Simulation summary

* Bi4SeS2 in R-3m, No. 166, neutral selenium vacancy, 28-atom cell, from the pure elements: rev-vdW-DF2 defect formation enthalpy ΔHf 2.18 eV
* Zr3IrN in Cmcm, No. 63, neutral nitrogen vacancy, 30-atom cell, from the pure elements: PET-OMAD-S (machine-learned potential) defect formation enthalpy ΔHf 4.17 eV
* HfTa3N6 in P21/m, neutral Ta vacancy (site 1 of 3), 40-atom cell, from the pure elements: r²SCAN defect formation enthalpy ΔHf 6.28 eV
* Pa3P4 in I-43d, neutral H interstitial, 28-atom cell, Pa-rich: r²SCAN-L (remark: doubtful: it includes the strain energy of another functional's geometry) defect formation enthalpy ΔHf 0.46 eV
* HfRu2FeC in P4/mmm, No. 123, neutral ruthenium vacancy, 30-atom cell, from the pure elements: PBEsol (remark: doubtful) defect formation enthalpy ΔHf 1.50 eV
* MoPt7 in I4/mmm, neutral Mo vacancy, 40-atom cell, Pt-rich: r²SCAN defect formation enthalpy ΔHf -0.30 eV
* ZrSnS4, neutral antisite tin on the zirconium sublattice in a sheet, 36-atom cell, from the pure elements: HSE06 defect formation enthalpy ΔHf 4.18 eV
* Sc6Ag5Cu in Immm, No. 71, neutral silver vacancy (next to 6 Ag and 8 Sc), 24-atom cell, from the pure elements: PBEsol defect formation enthalpy ΔHf 1.51 eV
* HgZn4S3Se2 in Imm2, No. 44, neutral antisite selenium on the sulfur sublattice (site 3 of 3), 30-atom cell, from the pure elements: GAM (remark: doubtful: it includes the strain energy of another functional's geometry) defect formation enthalpy ΔHf 0.33 eV
* ZnGa2SSe3 in P1, No. 1, neutral interstitial gallium, 35-atom cell, from the pure elements: vdW-DF (remark: doubtful: it includes the strain energy of another functional's geometry) defect formation enthalpy ΔHf 3.06 eV
* Mg5AgIn4 in P4/mmm, No. 123, neutral silver vacancy, 40-atom cell, from the pure elements: r²SCAN defect formation enthalpy ΔHf 0.64 eV
* Ga4Al6P5Sb5 in P1, No. 1, neutral aluminum vacancy (site 4 of 6), 40-atom cell, from the pure elements: LDA (remark: doubtful: it includes the strain energy of another functional's geometry) defect formation enthalpy ΔHf 2.53 eV
* MgZnAl4O8 in R3m, No. 160, neutral aluminum vacancy (4-fold site), 56-atom cell, from the pure elements: PBEsol defect formation enthalpy ΔHf 9.77 eV
* LiCO2 in P21/c, No. 14, neutral carbon vacancy, 32-atom cell, from the pure elements: optB86b-vdW (remark: doubtful: it includes the strain energy of another functional's geometry) defect formation enthalpy ΔHf 3.45 eV
* K2Mg2Si2O7 in P-31m, No. 162, neutral silicon vacancy, 39-atom cell, from the pure elements: PBEsol+D3(BJ) (remark: doubtful: it includes the strain energy of another functional's geometry) defect formation enthalpy ΔHf 14.97 eV
* Mg2RhAl4Ge2 in C2/m, No. 12, neutral aluminum vacancy, 36-atom cell, from the pure elements: MS-PBEl (remark: doubtful: it includes the strain energy of another functional's geometry) defect formation enthalpy ΔHf 1.25 eV
* YScO3 in R3, neutral O vacancy (site 1 of 2), 30-atom cell, from the pure elements: r²SCAN+D3(BJ)-ATM defect formation enthalpy ΔHf 7.09 eV
* Ga4Al4Te3Se5 in P3m1, No. 156, neutral tellurium vacancy (site 2 of 3), 48-atom cell, from the pure elements: LDA (remark: doubtful: it includes the strain energy of another functional's geometry) defect formation enthalpy ΔHf 2.09 eV
* gasparite-(La) (lanthanum arsenate), neutral oxygen vacancy (site 4 of 4), 24-atom cell, from the pure elements: PBEsol defect formation enthalpy ΔHf 2.36 eV
* In4GaP4As in I-4m2, No. 119, neutral indium vacancy (next to 2 As and 2 P), 30-atom cell, from the pure elements: LDA (remark: doubtful: it includes the strain energy of another functional's geometry) defect formation enthalpy ΔHf 3.13 eV
* NbMo2Se6, neutral selenium vacancy (next to 1 Mo and 2 Nb) in a sheet, 27-atom cell, from the pure elements: HSE06 (remark: doubtful: it includes the strain energy of another functional's geometry) defect formation enthalpy ΔHf 3.12 eV
* Pt2AgTe3 in P-3m1, No. 164, neutral interstitial platinum, 36-atom cell, from the pure elements: PBEsol defect formation enthalpy ΔHf 0.54 eV
* Sc3PtC in Imma, No. 74, neutral scandium vacancy (13-fold site), 30-atom cell, from the pure elements: r²SCAN (remark: doubtful: a label or description may not fit the structure that was computed) defect formation enthalpy ΔHf 3.64 eV
* Co3Ni3Si4 in Pmm2, No. 25, neutral nickel vacancy (next to 2 Co, 3 Ni and 6 Si), 30-atom cell, from the pure elements: r²SCAN+rVV10 (remark: doubtful: it includes the strain energy of another functional's geometry) defect formation enthalpy ΔHf 1.68 eV
* Nb2Mo3 in R-3m, neutral B interstitial, 35-atom cell, Nb-rich: r²SCAN+rVV10+SOC (remark: doubtful: it includes the strain energy of another functional's geometry) defect formation enthalpy ΔHf 1.12 eV
* In3GaAl3N7 in Cm, No. 8, neutral antisite gallium on the aluminum sublattice (site 3 of 3), 42-atom cell, from the pure elements: MS0 (remark: doubtful: it includes the strain energy of another functional's geometry) defect formation enthalpy ΔHf 2.06 eV
* BaSeS in Cmcm, No. 63, neutral selenium vacancy, 30-atom cell, from the pure elements: r²SCAN+D4 (remark: doubtful: it includes the strain energy of another functional's geometry) defect formation enthalpy ΔHf 0.33 eV
* Rb2CaZn2Se4 in C2/m, No. 12, neutral calcium vacancy, 36-atom cell, from the pure elements: HSE06 (remark: doubtful: it includes the strain energy of another functional's geometry) defect formation enthalpy ΔHf 6.82 eV
* LaPd9In2 in P4/mmm, No. 123, neutral palladium vacancy (site 2 of 4), 24-atom cell, from the pure elements: r²SCAN+SOC (remark: doubtful: it includes the strain energy of another functional's geometry) defect formation enthalpy ΔHf 1.16 eV
* BaGa2Si2 in Cmcm, No. 63, neutral gallium vacancy, 30-atom cell, from the pure elements: r²SCAN+rVV10 defect formation enthalpy ΔHf 2.07 eV
* Sc3Ru3Ge2Si in P-62m, No. 189, neutral hydrogen interstitial, 27-atom cell, from the pure elements: PET-OMat-S (machine-learned potential) defect formation enthalpy ΔHf 0.11 eV
* ordered W1.5Mo1.5Ni in P4mm, No. 99, neutral tungsten vacancy (next to 4 Mo, 4 Ni and 4 W), 32-atom cell, from the pure elements: BLYP (remark: doubtful: it includes the strain energy of another functional's geometry) defect formation enthalpy ΔHf 1.04 eV